Computed values

[binary-encounter-Bethe (BEB) theory on G0W0 levels//ωB97X-D3(BJ)] gaseous TiF2(OH), name: difluoro(hydroxo)titanium (remark: not checked against measurements): total electron-impact ionization cross section at the peak = 7.91 Å², electron energy E_max at peak ionization cross section = 104 eV
[binary-encounter-Bethe (BEB) theory on G0W0 levels//ωB97X-D3(BJ)] gaseous Mo(MeCp)(CO)(NO), name: carbonyl(methylcyclopentadienyl)(nitrosyl)molybdenum (remark: not checked against measurements): Maxwellian electron-impact ionization rate coefficient at Te = 2 eV = 1.6e-15 m³/s, Maxwellian electron-impact ionization rate coefficient at Te = 3 eV = 9.2e-15 m³/s, Maxwellian electron-impact ionization rate coefficient at Te = 5 eV = 4.6e-14 m³/s, Maxwellian electron-impact ionization rate coefficient at Te = 10 eV = 2.1e-13 m³/s
[HSE06] O vacancy carrying 2 added H near the interface of an Al2O3 layer on As-terminated GaAs(001), a-Al2O3, 1.8 Å from interface 1 = upper As-terminated GaAs(001) surface in contact with Al2O3 (remark: one site in one model; one charge is only metastable; the passivant doesn't stay bonded at the defect; its depth differs with its charge; this method missed its lab check): thermodynamic charge-state transition energy (+2/0) from the valence band top of GaAs = -1.22 eV, thermodynamic charge-state transition energy (+1/0) from the valence band top of GaAs = -2.99 eV
[rev-vdW-DF2] SiH3F adsorbed on Si-terminated ZrSi2(021) (axes c < a < b) (remark: this method missed its lab check on binding energies): adsorption free energy in the harmonic approximation at 200 °C and 10 Pa = 0.65 eV, adsorption free energy in the harmonic approximation at 300 °C and 10 Pa = 0.87 eV, adsorption free energy in the harmonic approximation at 400 °C and 10 Pa = 1.10 eV